* Ge dangling bond back-bonded to three Ge atoms near the GeO2/Ge(001) interface, 1.5 Å into the Ge from interface 2, total charge 0, reaction: Ge• + HF → Ge-F + H: r2SCAN meta-GGA (remark: one path at one site in one model; not checked against measurements) ΔE_rxn (separated reactants → separated products) 1.71 eV
* a Si dangling bond (backed by two Ge and one Si) near the interface of HfO2/SiO2 on Si0.75Ge0.25(001) strained to Si, 0.6 Å into the Si0.75Ge0.25 from interface 4, the lower (001) face of Si0.75Ge0.25 against SiO2, total charge 0, reaction: Si• + HCl → Si-Cl + H: HSE06 hybrid DFT (remark: one path at one site in one model; not checked against measurements) ΔE_rxn (separated reactants → separated products) 1.52 eV